- a-SiO<sub>2</sub> with 2.1 OSiMe3/nm² and 2.1 OH/nm², etch step (*O)3Si(OH) + HF(g) + H2O(g) → (*O)2SiF(OH) + *OH + H2O(g) (HF breaking the Si-O back bond, with H2O as the proton's relay), Si center with Si-O distances of 1.60, 1.61, 1.62 and 1.65 Å before reaction, 1.61 Å bond cleaved, 1.45 nm² simulation cell: HSE06-D3(BJ)//r2SCAN+rVV10 with a ωB97M-V cluster correction (remark: r2SCAN+rVV10 missed its lab check on barriers; a higher saddle may lie on the way; a lower path may exist; one patch of a glass that a learned potential made; one site of one small amorphous model; the product is barely a minimum) reverse barrier (from the adsorbed products) 0.03 eV